Si–H bond of the SiGe model cluster SiH2(GeH3)–H oxidized by aqueous H2O2 in the presence of NH3, 3 additional explicit water molecules, 1 M preassociated etchant, stepwise oxidation / LC-ωPBE-D3(BJ)/SMD//B3LYP-D4 (remark: this method missed its lab check) / Gibbs free energy of the reactant complex relative to the separated reactants at 25 °C 25.8 kJ mol⁻¹ / G(TS1) − G(separated reactants) for Si–O formation at 25 °C 61.7 kJ mol⁻¹ / Gibbs free energy change for forming the intermediate adduct from the separated reactants at 25 °C 59.6 kJ mol⁻¹ / Gibbs energy at 25 °C of the 2nd TS (forming bond H–O, breaking bonds Si–H and O–O) minus that of the separated reactants 133.2 kJ mol⁻¹ / Gibbs energy ΔG of the post-reactive complex relative to the reactants at infinite separation (25 °C) -393.0 kJ mol⁻¹
a shorted capacitor of polar (Pca21) Hf0.5Zr0.5O2 (001) between Co-ended CoSi2(001) electrodes, 8 cation planes thick, ordered alloy, fluorite-type CoSi2 strained to fit the film, abrupt single-domain model, polarization counted from cubic fluorite / PBEsol with a finer k-mesh on r2SCAN+rVV10 geometries (remark: the same calculation in r2SCAN+rVV10 missed its lab check; the electrode is strained by up to 5.1%; includes any change in the interface's bonding) / Δφ_Bn on switching P from pointing toward the electrode to pointing away from it -1.45 eV
(100) silicon with a 2×1 dimer reconstruction and every dimer atom singly H-terminated, etch step (*Si)2SiI2 + HI(g) → (*Si)SiI3 + *SiH (HI breaking the Si-Si back bond; once the site has reacted with 1 HI), lateral cell size: 1.18 nm² / HSE06-D3(BJ)//r2SCAN+rVV10 with a ωB97M-V cluster correction (remark: not checked against measurements) / ΔE_ads prior to reaction (< 0 when bound) -0.22 eV / product energy relative to the separated reactants -0.62 eV
α-cristobalite SiO2(101) with a single-silanol density of 4.9 nm⁻², reaction O-H* + AlBr3 → O-AlBr2* + HBr (first ligand exchange), computational cell spanning 1.63 nm^2 / HSE06-D3(BJ)//r2SCAN+rVV10 with a ωB97M-V cluster correction (remark: not checked against measurements) / ΔE_ads of the pre-reaction complex (negative when bound) -1.80 eV / reaction energy from separated reactants to separated products -1.39 eV / reaction energy ΔE_r before product desorption, referenced to the separated reactants -1.72 eV / gaseous product desorption energy 0.33 eV
nitrided SiO2 on the polar faces of 4H-SiC, O vacancy (charge +1; spin moment 1 μB; 5.4 Å into the amorphous SiO2 from the interface at the C face (000-1) of 4H-SiC; nearest its centre are Si at 2.4 Å, O at 2.4 Å and O at 2.4 Å) in a stack / PBEsol on HSE06 geometries (remark: atoms' shifts narrowly missed their lab check; one small model of the interface; the carrier is trapped on other atoms nearby) / defect-induced initial-state Si 2p binding-energy shift for one atom 4.0 Å from the defect center (higher-valued of 2 site types at that distance) 0.84 eV / defect-induced initial-state O 1s binding-energy shift for one atom 4.0 Å from the defect center (lower-valued of 2 site types at that distance) -0.53 eV / defect-induced initial-state O 1s binding-energy shift for one atom 4.0 Å from the defect center (higher-valued of 2 site types at that distance) 0.25 eV / defect-induced initial-state ΔE_B(O 1s) for one atom at a distance of 4.2 Å from the defect center 2.60 eV
amorphous mixed oxide of indium, gallium and zinc in the atomic proportions 2:1:2, O atom (bonded to 1 In, 1 Ga and 2 Zn; to 1 In and 2 Zn without the defect; 3.92 Å from the defect) at an O vacancy holding one H (charge -1; as H on metal; the missing O was bonded to 1 Ga and 3 Zn; nearest metals Zn at 1.7 Å, Ga at 2.1 Å, Zn at 2.5 Å, Zn at 2.8 Å and In at 2.8 Å) / r²SCAN (remark: such values missed their lab check; a learned potential made the glass; it may ionize in a larger cell; metals trap two of the electrons, and in HSE06 such forms are almost never as stable as charge +1) / oxygen-17 quadrupolar coupling C_Q 1.73 MHz / asymmetry η_Q of the quadrupole coupling tensor 0.63
the reaction AlH(CH3)2* → AlH(CH3)* + CH3* on Al-terminated θ-CuAl2(001) precovered with 3.8 (Cp) per nm², 1.83 nm² cell / harmonic transition-state theory on r2SCAN+rVV10//rev-vdW-DF2 (remark: the same calculation in rev-vdW-DF2 missed its lab check on clean surfaces' barriers; the surface itself rearranges; an adsorbed state may be short-lived; the barrier may be far too high, as the path may not begin at the reactant's lowest pose; the saddle has no imaginary mode on a rigid slab; the layer rearranges into a higher form than its reference, and a lower one may exist; the search may have missed a lower arrangement of the layer) / log10(k_f/s⁻¹) at 200 °C -3.5 / log10(k_f/s⁻¹) at 300 °C -1.1 / log10(k_f/s⁻¹) at 400 °C 0.6 / log10 of the reverse rate coefficient in s⁻¹ per surface site at 300 °C, for unit coverages of the reacting species 7.2
W(110)/w-Zn0.67Mg0.33O(0001)/W(110) capacitor in short circuit, 8 ML (cation planes), zigzag-chain ordering of the minority cation, bcc W coherently strained to the film, one domain / r2SCAN+rVV10 (remark: not checked against measurements; the electrode is strained by up to 5.7%; an interface reacted; carriers spilled into the film in r2SCAN+rVV10, so barriers and fields reflect a pinned band edge, not the interface) / P_z(film center)/P_z(bulk) 102 %